Calculations on monoclinic SnSiGeO₆ [P2] with DFT-LDA yield a calculated electronic band gap of 2.60 eV.
Calculations on monoclinic YScAlN₃ [C2/m] (uniaxial strain ε = +1.2% along [001]) with GGA-PBE yield an electron effective mass m* of 0.29 m₀.
Calculations on hexagonal AlB₅N₆ [P6̄2m] with rev-vdW-DF2 yield a directional harmonic mean hole mass ⟨1/mh*⟩⁻¹ of 0.919 m₀.
With r2SCAN+rVV10, we obtain for rhombohedral Al₂TeSe [R3m] (remark: doubtful) an electron effective mass m* of 0.44 m₀.
Calculations on rhombohedral Al₂O₃ (alumina) [R3m] (uniaxial strain ε = +2.4% along [0001]) with GLLB-SC yield a calculated electronic band gap of 7.26 eV. Experiment gives unstrained Al2O3 (phase not stated) a band gap of 8.8 eV (direct).
With GGA-PBEsol, we obtain for tetragonal SnSi₇ [P4̄m2] a ΘD (elastic) of 494.8 K.
Calculations on monoclinic YLuTa₂O₈ [C2] (+2.4% equibiaxial strain in (001)) with mBJ yield a directional harmonic mean hole mass ⟨1/mh*⟩⁻¹ of 2.323 m₀.
Calculations on tetragonal Cs₂TlBiBr₆ [P4/mmm] (67% unlike-species pairs, P4/mmm ordering) with GGA-PBE yield a volumetric mass density of 4.354 g/cm^3 and a mean NN distance of 3.181 angstrom.